First-principles data

r2SCAN-D4//ωB97X-D3(BJ) gives the electron-induced cleavage of a free SiOF(OH) molecule into neutral SiOF, the OH⁺ fragment ion and 2 outgoing electrons (remark: not checked against measurements) a thermochemical threshold energy at 0 K of 18.11 eV. PBE0-D3(BJ)//ωB97X-D3(BJ) predicts that the gas-phase ion-pair formation e⁻ + RhCp(chd) → Rh(chd)⁺ + Cp⁻ + e⁻ (chd: 1,3-cyclohexadiene) (remark: not checked against measurements) has a thermochemical threshold energy at 0 K of 8.49 eV. PBE0-D3(BJ)//ωB97X-D3(BJ) gives the gas-phase dissociative electron attachment e⁻ + Sn(iPr)(NMe2) → Sn(iPr) + NMe2⁻ (remark: not checked against measurements) a thermochemical threshold energy at 0 K of 2.21 eV. r2SCAN-D4//ωB97X-D3(BJ) gives the gas-phase dissociative electron attachment e⁻ + AlMe3(CO) → AlMe2(CO) + CH3⁻ (remark: not checked against measurements) a thermochemical threshold energy at 0 K of 2.74 eV. B2GP-PLYP-D3(BJ)//ωB97X-D3(BJ) predicts that OH⁻ formation from gaseous FSO₃H by electron-induced ion-pair dissociation, leaving SO₂F⁺ (parent molecule: fluorosulfonic acid) (remark: not checked against measurements) has a thermochemical threshold energy at 0 K of 12.68 eV. PBE0-D3(BJ)//ωB97X-D3(BJ) predicts that the gas-phase ion-pair formation e⁻ + RuMeF → RuF⁺ + CH3⁻ + e⁻ (remark: not checked against measurements) has a thermochemical threshold energy at 0 K of 10.81 eV. CCSD(T)//ωB97X-D3(BJ) gives the gas-phase dissociative electron attachment e⁻ + ZnEtF → ZnEt + F⁻ (remark: not checked against measurements) a thermochemical threshold energy at 0 K of 2.24 eV. r2SCAN-D4//ωB97X-D3(BJ) gives the gas-phase electron-impact dissociative ionization InFCl + e⁻ → Cl⁺ + InF + 2e⁻ (remark: not checked against measurements) a thermochemical threshold energy at 0 K of 14.96 eV. r2SCAN-D4//ωB97X-D3(BJ) predicts that the gas-phase dissociative ionization e⁻ + Ru(PhEt)(dmbd) → Ru(dmbd)⁺ + PhEt + 2 e⁻ (PhEt: ethylbenzene, dmbd: 2,3-dimethylbutadiene) (remark: not checked against measurements) has a thermochemical threshold energy at 0 K of 9.18 eV. r2SCAN-D4//ωB97X-D3(BJ) predicts that the gas-phase ion-pair formation e⁻ + TaF5(PMe3) → TaF5⁻ + PMe3⁺ + e⁻ (remark: not checked against measurements) has a thermochemical threshold energy at 0 K of 7.74 eV. r2SCAN-D4//ωB97X-D3(BJ) predicts that the gas-phase dissociative ionization e⁻ + VMe2 → VMe⁺ + CH3 + 2 e⁻ (remark: not checked against measurements; a structure keeps a stray imaginary mode) has a thermochemical threshold energy at 0 K of 9.24 eV. r2SCAN-D4//ωB97X-D3(BJ) predicts that OH⁻ formation from IrO(OH)₂ by gas-phase DEA with loss of neutral IrO(OH) (remark: not checked against measurements) has a thermochemical threshold energy at 0 K of 1.62 eV.